Os-Al compound OsAl in Pm-3m, anti-site disordering, long-range order 0.00, with 1 for full order and 0 for random, initialized ferromagnetically, frozen ions, averaged over crystal directions by PBEsol + Kubo-Greenwood (remark: not checked against measurements; run without spin, though such a defect may be magnetic; the lattice partly rebuilt itself on relaxing; a cell changed shape, which a film might not allow; relaxed without spin) => residual resistivity ρ_↑ of the spin channel parallel to the initial magnetic moments 390 micro-ohm cm, spin-resolved residual resistivity for spin opposite to the starting magnetization 390 micro-ohm cm